Calculated properties

Crystal	Space group	Case	Theory	Remark	Result
MgPd5Al4	P4/mmm, no. 123	-	PET-MAD-S 1.6 (machine-learned potential)	-	G_H 48.67 GPa; Hill-averaged Young's modulus 129.5 GPa; C11 159.8 GPa; C12 112.9 GPa; C13 113.2 GPa; C33 150.1 GPa
YScAuAg	F-43m, no. 216	(110) surface plane, 7.4 Å thick film	HSE	-	calculated electronic band gap 0.00 eV
MgAg2GeSe4	I-4, no. 82	(100) surface plane, 5.9 Å thick film	HSE	-	electron affinity χ 3.51 eV
Cd3SSe2	Cc, no. 9	(010) surface plane, 12.7 Å thick film	GGA-PBEsol	-	electron affinity χ 4.55 eV
Zr3GeO8	Fmm2	H substituting for O (4-fold site), 1 in 16	HSE	-	calculated largest E_g near the Fermi energy 3.939 eV; calculated HOMO-LUMO energy gap ΔE_HL 1.064 eV; net spin magnetic moment per cell 1 Bohr magnetons; largest local spin magnetic moment μ_spin 0.264 Bohr magnetons
WMnRu2	Fm-3m, no. 225	Nb substituting for W, 1-in-8 replacement	GGA-PBEsol	-	DOS near E_F (about ±0.4 eV) 0.594 states/eV per atom; spin polarisation near the Fermi level 27.37 %; net spin magnetic moment per cell 35.68 Bohr magnetons; largest local spin magnetic moment μ_spin 3.528 Bohr magnetons
Ti2Mo3	R-3m, no. 166	(11-20) surface plane, 8.8 Å thick film	r²SCAN+SOC	-	DOS near E_F (about ±0.2 eV) 0.923 states/eV per atom
Ti5TaRu6	Immm, no. 71	-	r²SCAN	-	unit cell dimension a 4.361 Å; cell parameter along the b axis 6.163 Å; unit-cell edge length c 13.07 Å
In2TeSe	P-6m2, no. 187	Ga substituting for In (next to 1 In and 3 Te), 1-in-16 replacement	HSE06+D3(BJ)	-	calculated largest E_g near the Fermi energy 0.735 eV; calculated HOMO-LUMO energy gap ΔE_HL 0.735 eV
La2TiIr3Si4	P-4m2, no. 115	neutral Ir vacancy (5-fold site), 30-atom host supercell	SOGGA	-	DOS near E_F (about ±0.4 eV) 0.632 states/eV per atom
Pt2B	P63/mmc, no. 194	Pd substituting for Pt, 1-in-16 replacement	r²SCAN	-	substitutional energy -0.08 eV
rock-salt SnTe	-	Cl substituting for Te, 1-in-16 replacement	HSE	-	calculated HOMO-LUMO energy gap ΔE_HL 0.000 eV
Li2H6SO3	Amm2	-	HSE06+D3	-	mean atomic volume 8.9 A^3/atom
La2Cu9Mn3P7	P-6, no. 174	As substituting for P (next to 3 Cu and 6 Mn), 1-in-14 replacement	r²SCAN	not the ground state	substitutional energy 0.33 eV
Ca3NiGa3	P-1, no. 2	Zr substituting for Ca (next to 6 Ga and 2 Ni), 1-in-12 replacement	DFT-LDA	-	DOS near E_F (about ±0.4 eV) 0.671 states/eV per atom
Bi2S2Se	Immm, no. 71	(010) surface plane, 11.1 Å thick film	N12-SX	-	IP 5.46 eV